Calculated properties

α-Ti by PBEsol → bulk modulus B 119 GPa; vs observed: bulk modulus = 105.1 GPa (α (hcp))
NaI in Fm-3m by PBE → bulk modulus B 15 GPa; vs observed: bulk modulus = 14.9 GPa (ultrasonic)